First-principles data

Calculations on N_Se in mercury zinc selenide (HgZn₂Se₃) (space group #9) with a hydrogen-like model (on r²SCAN+rVV10's band mass) (remark: a hydrogen-like estimate) yield an acceptor energy level E_A measured from the top of the valence band of 0.04 eV and an ionization energy of the deepest defect level, measured from the nearer band edge of 0.04 eV.
With G₀W₀@r²SCAN, before the exciton, we obtain for AlO₄Sb (space group #60) a computed G₀W₀ quasiparticle gap (excitonic effects neglected) of 4.18 eV.
Calculations on Sc2TeSe2 (space group Immm) with r²SCAN+rVV10 yield a modulus of elasticity in shear of 32 GPa and a modulus of elasticity of 79 GPa.
Calculations on Heusler Co₂GaMn (space group #225) with r2SCAN yield a modulus of elasticity in shear of 103 GPa and a modulus of elasticity of 261 GPa.